According to r2SCAN, Pb₂SO₄F₂ [C2/c, No. 15] has a band gap pressure coefficient of 12.3 meV/GPa, a computed band gap volume deformation potential of -0.89 eV, a computed volume deformation potential of the minimum direct band gap of -1.21 eV and a K of 72.5 GPa.
According to r2SCAN+rVV10, HfMnSe₃ [Ama2, No. 40] has a band gap pressure coefficient of -106 meV/GPa, a computed band gap volume deformation potential of 3.09 eV, a computed volume deformation potential of the minimum direct band gap of 3.06 eV, a log-log slope of magnetic moment versus volume of 0.10 and a K of 29.3 GPa.
According to r2SCAN+rVV10, C₁₄H₁₃NO₄ [Pc, No. 7] has a band gap pressure coefficient of -134 meV/GPa, a computed band gap volume deformation potential of 1.68 eV and a K of 12.5 GPa.
According to r2SCAN+rVV10, C₄H₁₂Cl₄Se₂Te [P2₁/c, No. 14] has a band gap pressure coefficient of -9.7 meV/GPa, a computed band gap volume deformation potential of 0.10 eV, a computed volume deformation potential of the minimum direct band gap of 0.41 eV and a K of 10.6 GPa.
According to r2SCAN+U, V2P2O7 [C2/m] has a band gap pressure coefficient of 1.4 meV/GPa, a computed band gap volume deformation potential of -0.19 eV, a computed volume deformation potential of the minimum direct band gap of -0.22 eV, a log-log slope of magnetic moment versus volume of 0.09 and a K of 133 GPa.
At the r2SCAN level, IrCs₃H₆ [Fm-3m, No. 225] shows a band gap pressure coefficient of 42.6 meV/GPa, a computed band gap volume deformation potential of -1.00 eV, a computed volume deformation potential of the minimum direct band gap of -1.00 eV and a K of 23.5 GPa.
At the r2SCAN+rVV10 level, C₂₄H₂₈Nd₂O₂₆ [P-1, No. 2] (remark: 4f levels left out) shows a band gap pressure coefficient of -39.7 meV/GPa, a computed band gap volume deformation potential of 0.92 eV, a computed volume deformation potential of the minimum direct band gap of 0.70 eV and a K of 23.3 GPa.
At the r2SCAN level, RuFeHfGe [F-43m, No. 216] shows a band gap pressure coefficient of 3.2 meV/GPa, a computed band gap volume deformation potential of -0.70 eV, a computed volume deformation potential of the minimum direct band gap of -0.79 eV and a K of 220 GPa.
At the r2SCAN level, AgSn(SO4)2 [R-3] shows a band gap pressure coefficient of 1.4 meV/GPa, a computed band gap volume deformation potential of -0.06 eV, a computed volume deformation potential of the minimum direct band gap of -0.16 eV, a log-log slope of magnetic moment versus volume of 0.08 and a K of 41.5 GPa.
At the r2SCAN level, MgBiO₃ [R-3, No. 148] shows a band gap pressure coefficient of 30.1 meV/GPa, a computed band gap volume deformation potential of -3.97 eV, a computed volume deformation potential of the minimum direct band gap of -4.84 eV and a K of 132 GPa.
According to r2SCAN, Er5(BO3)2F9 [C2/c] (remark: 4f levels left out) has a band gap pressure coefficient of 65.0 meV/GPa, a computed band gap volume deformation potential of -8.61 eV, a computed volume deformation potential of the minimum direct band gap of -8.60 eV and a K of 133 GPa.
According to r2SCAN, WCa₂O₅ [P2₁/c, No. 14] has a band gap pressure coefficient of -7.7 meV/GPa, a computed band gap volume deformation potential of 0.93 eV, a computed volume deformation potential of the minimum direct band gap of 0.93 eV and a K of 122 GPa.
According to r2SCAN+rVV10, Ba(OH)₂·3H₂O [Pnma, No. 62] has a band gap pressure coefficient of 127 meV/GPa, a computed band gap volume deformation potential of -4.80 eV, a computed volume deformation potential of the minimum direct band gap of -4.80 eV and a K of 37.8 GPa.
According to r2SCAN, Ra2InO3Cl [P4/nmm] has a band gap pressure coefficient of 55.7 meV/GPa, a computed band gap volume deformation potential of -3.61 eV, a computed volume deformation potential of the minimum direct band gap of -4.46 eV and a K of 64.8 GPa.
At the r2SCAN+rVV10 level, LaSnTe3 [C2/m] shows a band gap pressure coefficient of -144 meV/GPa, a computed band gap volume deformation potential of 4.83 eV, a computed volume deformation potential of the minimum direct band gap of 4.81 eV and a K of 33.6 GPa.
At the r2SCAN+U level, NiMg₆O₈ [Fm-3m, No. 225] shows a band gap pressure coefficient of 1.0 meV/GPa, a computed band gap volume deformation potential of -0.16 eV, a computed volume deformation potential of the minimum direct band gap of -0.90 eV and a K of 155 GPa.